When BaSrAg2Au2Sn2Se8 (P2) is calculated with DFT-r2SCAN, the electron band mass is 0.34 mₑ.
When Pd11SiIn4 (C2) (far pair) is calculated with HSE12s, the DOS within ~0.4 eV of EF is 0.274 states/eV per atom.
When the Ti_{Hf} defect in Hf6CN (P-31c) (1 in 24) is calculated with DFT-PBEsol, the DOS within ~0.4 eV of EF is 0.752 states/eV per atom.
When Sn2Hf6Ge (P-62m) is calculated with WC, the DOS within ~0.4 eV of EF is 0.461 states/eV per atom.